## Cu4TiTeSe3 (R3m), temperature: 300
Boltzmann equation in r2SCAN results
direction-averaged lattice contribution to the thermal conductivity at 300 K from Boltzmann transport theory at the r2SCAN level: 3.30 W/mK
300 K lattice thermal conductivity (LTC) in the lowest-κ direction from r2SCAN Boltzmann transport calculations: 3.18 W/mK
κph anisotropy ratio (max/min, 300 K, r2SCAN-BTE): 1.06
average phonon broadening relative to mode frequency at 300 K from the BTE with the r2SCAN functional: 3.02 %
proportion of κL due to wave-like phonon tunnelling at 300 K (Boltzmann equation, r2SCAN): 2.96 %

## rhombohedral ordered Sn0.5Ge0.5Te (R3m, rhombohedral), temperature: 300
Boltzmann equation in r2SCAN results
direction-averaged lattice contribution to the thermal conductivity at 300 K from Boltzmann transport theory at the r2SCAN level: 1.55 W/mK
300 K lattice thermal conductivity (LTC) in the lowest-κ direction from r2SCAN Boltzmann transport calculations: 0.97 W/mK
κph anisotropy ratio (max/min, 300 K, r2SCAN-BTE): 1.88
average phonon broadening relative to mode frequency at 300 K from the BTE with the r2SCAN functional: 3.01 %
proportion of κL due to wave-like phonon tunnelling at 300 K (Boltzmann equation, r2SCAN): 8.29 %

## ZnGa2GeN4 (I-42m), temperature: 300, grain: 20
Boltzmann equation in r2SCAN results
direction-averaged lattice contribution to the thermal conductivity at 300 K from Boltzmann transport theory at the r2SCAN level: 88.60 W/mK
300 K lattice thermal conductivity (LTC) in the lowest-κ direction from r2SCAN Boltzmann transport calculations: 86.93 W/mK
κph anisotropy ratio (max/min, 300 K, r2SCAN-BTE): 1.06
average phonon broadening relative to mode frequency at 300 K from the BTE with the r2SCAN functional: 0.39 %
proportion of κL due to wave-like phonon tunnelling at 300 K (Boltzmann equation, r2SCAN): 0.20 %
direction-averaged κL (r2SCAN, 300 K, 20 nm grains): 11.1 W/mK

## trigonal Al2KGeAs (P-3m1, trigonal), temperature: 300
Boltzmann equation in r2SCAN+rVV10 results
direction-averaged lattice contribution to the thermal conductivity at 300 K from Boltzmann transport theory at the r2SCAN level: 6.01 W/mK
lowest directional κL at 300 K (r2SCAN+vdW): 2.37 W/mK
ratio of the largest to the smallest principal lattice thermal conductivity at 300 K in r2SCAN with van der Waals interactions: 3.3
r2SCAN+vdW average phonon linewidth-to-frequency ratio at 300 K: 1.4 %
proportion of κL due to wave-like phonon tunnelling at 300 K (Boltzmann equation, r2SCAN): 2.55 %

## monoclinic Cd2YBaLi2NaSb4 (P2_1/m, monoclinic), temperature: 300
Boltzmann equation in r2SCAN results
direction-averaged lattice contribution to the thermal conductivity at 300 K from Boltzmann transport theory at the r2SCAN level: 1.04 W/mK
300 K lattice thermal conductivity (LTC) in the lowest-κ direction from r2SCAN Boltzmann transport calculations: 0.81 W/mK
κph anisotropy ratio (max/min, 300 K, r2SCAN-BTE): 1.57
average phonon broadening relative to mode frequency at 300 K from the BTE with the r2SCAN functional: 4.25 %
proportion of κL due to wave-like phonon tunnelling at 300 K (Boltzmann equation, r2SCAN): 18.59 %

## rhombohedral InBr3 (R-3m, rhombohedral), temperature: 300
Boltzmann equation in r2SCAN results
direction-averaged lattice contribution to the thermal conductivity at 300 K from Boltzmann transport theory at the r2SCAN level: 0.72 W/mK
300 K lattice thermal conductivity (LTC) in the lowest-κ direction from r2SCAN Boltzmann transport calculations: 0.44 W/mK
κph anisotropy ratio (max/min, 300 K, r2SCAN-BTE): 1.97
mean relative phonon linewidth at 300 K (r2SCAN): 3.4 %
relative coherence contribution to the lattice thermal conductivity at 300 K (r2SCAN): 26 %

## orthorhombic HfCuRbS3 (Cmcm, orthorhombic), temperature: 300
Boltzmann equation in r2SCAN results
direction-averaged lattice contribution to the thermal conductivity at 300 K from Boltzmann transport theory at the r2SCAN level: 2.77 W/mK
300 K lattice thermal conductivity (LTC) in the lowest-κ direction from r2SCAN Boltzmann transport calculations: 0.86 W/mK
κph anisotropy ratio (max/min, 300 K, r2SCAN-BTE): 4.88
average phonon broadening relative to mode frequency at 300 K from the BTE with the r2SCAN functional: 2.40 %
proportion of κL due to wave-like phonon tunnelling at 300 K (Boltzmann equation, r2SCAN): 6.00 %

## Bi2TeS2 (R3m), temperature: 300
Boltzmann equation in r2SCAN+rVV10 results
direction-averaged lattice contribution to the thermal conductivity at 300 K from Boltzmann transport theory at the r2SCAN level: 1.74 W/mK
300 K lattice thermal conductivity (LTC) in the lowest-κ direction from r2SCAN Boltzmann transport calculations: 0.88 W/mK
κph anisotropy ratio (max/min, 300 K, r2SCAN-BTE): 2.48
average phonon broadening relative to mode frequency at 300 K from the BTE with the r2SCAN functional: 4.60 %
proportion of κL due to wave-like phonon tunnelling at 300 K (Boltzmann equation, r2SCAN): 9.98 %

## tetragonal TaCuAg2Te4 (P-42m, tetragonal), temperature: 300
Boltzmann equation in r2SCAN results
direction-averaged lattice contribution to the thermal conductivity at 300 K from Boltzmann transport theory at the r2SCAN level: 2.65 W/mK
300 K lattice thermal conductivity (LTC) in the lowest-κ direction from r2SCAN Boltzmann transport calculations: 2.38 W/mK
κph anisotropy ratio (max/min, 300 K, r2SCAN-BTE): 1.34
average phonon broadening relative to mode frequency at 300 K from the BTE with the r2SCAN functional: 2.44 %
proportion of κL due to wave-like phonon tunnelling at 300 K (Boltzmann equation, r2SCAN): 1.48 %

## CuZn2ScO4 (P-3m1), temperature: 300
Boltzmann equation in r2SCAN results
direction-averaged lattice contribution to the thermal conductivity at 300 K from Boltzmann transport theory at the r2SCAN level: 17.56 W/mK
minimum over directions of the r2SCAN lattice thermal conductivity (LTC) at 300 K: 13.1 W/mK
κL,max/κL,min (r2SCAN, 300 K): 1.5
mean relative phonon linewidth at 300 K (r2SCAN): 1.1 %
proportion of κL due to wave-like phonon tunnelling at 300 K (Boltzmann equation, r2SCAN): 1.40 %

## Cu7MgGe8O24 (P2/m), temperature: 300
Boltzmann equation in r2SCAN results
remark: without scattering by spins
direction-averaged lattice contribution to the thermal conductivity at 300 K from Boltzmann transport theory at the r2SCAN level: 2.58 W/mK
300 K lattice thermal conductivity (LTC) in the lowest-κ direction from r2SCAN Boltzmann transport calculations: 0.98 W/mK
κph anisotropy ratio (max/min, 300 K, r2SCAN-BTE): 5.20

## tetragonal SrSe3 (P4/n, tetragonal), temperature: 300
Boltzmann equation in r2SCAN+rVV10 results
direction-averaged lattice contribution to the thermal conductivity at 300 K from Boltzmann transport theory at the r2SCAN level: 0.90 W/mK
300 K lattice thermal conductivity (LTC) in the lowest-κ direction from r2SCAN Boltzmann transport calculations: 0.80 W/mK
κph anisotropy ratio (max/min, 300 K, r2SCAN-BTE): 1.41
r2SCAN+vdW average phonon linewidth-to-frequency ratio at 300 K: 3.2 %
proportion of κ_lat due to interband phonon tunnelling at 300 K (r2SCAN with vdW interactions): 27 %

## CsDySb2Te5 (Pnma), temperature: 300
Boltzmann equation in r2SCAN+rVV10 results
direction-averaged lattice contribution to the thermal conductivity at 300 K from Boltzmann transport theory at the r2SCAN level: 0.59 W/mK
300 K lattice thermal conductivity (LTC) in the lowest-κ direction from r2SCAN Boltzmann transport calculations: 0.41 W/mK
κph anisotropy ratio (max/min, 300 K, r2SCAN-BTE): 2.29
r2SCAN+vdW average phonon linewidth-to-frequency ratio at 300 K: 3.6 %
proportion of κ_lat due to interband phonon tunnelling at 300 K (r2SCAN with vdW interactions): 27 %

## BaMg6Si2As2 (R-3m), temperature: 300
Boltzmann equation in r2SCAN results
direction-averaged lattice contribution to the thermal conductivity at 300 K from Boltzmann transport theory at the r2SCAN level: 4.66 W/mK
minimum over directions of the r2SCAN lattice thermal conductivity (LTC) at 300 K: 3.04 W/mK
κL,max/κL,min (r2SCAN, 300 K): 1.8
mean relative phonon linewidth at 300 K (r2SCAN): 1.1 %
proportion of κL due to wave-like phonon tunnelling at 300 K (Boltzmann equation, r2SCAN): 3.22 %

## rhombohedral GeAsTe3 (R-3, rhombohedral), temperature: 300
Boltzmann equation in r2SCAN+rVV10 results
remark: relaxed again to a c axis 18% shorter than its try's
direction-averaged lattice contribution to the thermal conductivity at 300 K from Boltzmann transport theory at the r2SCAN level: 1.38 W/mK
300 K lattice thermal conductivity (LTC) in the lowest-κ direction from r2SCAN Boltzmann transport calculations: 0.58 W/mK
κph anisotropy ratio (max/min, 300 K, r2SCAN-BTE): 3.10
average phonon broadening relative to mode frequency at 300 K from the BTE with the r2SCAN functional: 5.59 %
proportion of κL due to wave-like phonon tunnelling at 300 K (Boltzmann equation, r2SCAN): 12.04 %

## orthorhombic LiBO2 (Pna2_1, orthorhombic), temperature: 300
Boltzmann equation in r2SCAN results
direction-averaged lattice contribution to the thermal conductivity at 300 K from Boltzmann transport theory at the r2SCAN level: 37.05 W/mK
minimum over directions of the r2SCAN lattice thermal conductivity (LTC) at 300 K: 33.4 W/mK
κph anisotropy ratio (max/min, 300 K, r2SCAN-BTE): 1.18
average phonon broadening relative to mode frequency at 300 K from the BTE with the r2SCAN functional: 0.60 %
proportion of κL due to wave-like phonon tunnelling at 300 K (Boltzmann equation, r2SCAN): 1.00 %